We ran MACE-MPA-0 (machine-learned potential) on LuZrTi2P2 (No. 107) (-1.5% (001) biaxial strain) and found that its lowest optical phonon frequency at Γ (imaginary shown as negative) is 122.4 cm-1.
We ran DFT-r2SCAN on spinel MgAl2Se4 and found that its lowest optical phonon frequency at Γ (imaginary shown as negative) is 91.93 cm-1.
We ran DFT-r2SCAN on PbCd2Te3 (No. 9) and found that its lowest optical phonon frequency at Γ (imaginary shown as negative) is 17.34 cm-1, its average ε_∞ is 7.973 and its direction-averaged n(0) is 2.824.
We ran SevenNet-0 (machine-learned potential) on CuCd2InSe4 (No. 8) and found that its lowest optical phonon frequency at Γ (imaginary shown as negative) is 32.49 cm-1.
We ran r2SCAN+D3(BJ) on V2Te (P4/nmm) (on the lattice of Ta2Te) (remark: doubtful: a control may not isolate what it is meant to, or may not be quite as described) and found that its lowest optical phonon frequency at Γ (imaginary shown as negative) is -66.54 cm-1.
We ran PET-MAD-S 1.6 (machine-learned potential) on GaAl2BN4 (No. 121) and found that its lowest optical phonon frequency at Γ (imaginary shown as negative) is 270.4 cm-1, its direction-averaged lattice contribution to the thermal conductivity at 300 K is 69.72 W m-1 K-1, its 300 K lattice thermal conductivity (LTC) transverse to the c axis is 74.50 W m-1 K-1, its c-axis lattice thermal conductivity at 300 K is 60.15 W m-1 K-1 and its Tr(κ_L)/3 at 300 K with zero isotopic mass variance is 72.72 W m-1 K-1.
We ran DFT-HSE06 on LaAuGa2Al4 (P4/mmm) and found that its lowest optical phonon frequency at Γ (imaginary shown as negative) is 65.73 cm-1.
When hexagonal Gd2O3 (P-3m1) (-2.4% biaxial strain in the (10-10) plane) is calculated with DFT-r2SCAN, the lowest optical phonon frequency at Γ (imaginary shown as negative) is 107.8 cm-1.
When Ca2PdH4 (I4/mmm) is calculated with vdW-DF-cx, the lowest optical phonon frequency at Γ (imaginary shown as negative) is 127.1 cm-1.
When Ga4N3P (No. 6) (cell parameters taken from Al4N3P) is calculated with PET-MAD-S 1.6+D3(BJ) (machine-learned potential), the lowest optical phonon frequency at Γ (imaginary shown as negative) is 104.7 cm-1.
When Sc2NiAg (Fm-3m) is calculated with DFT-PBEsol, the lowest optical phonon frequency at Γ (imaginary shown as negative) is 64.79 cm-1.
When PbCd5Te6 (No. 146) is calculated with DFT-HSE06, the lowest optical phonon frequency at Γ (imaginary shown as negative) is 26.47 cm-1.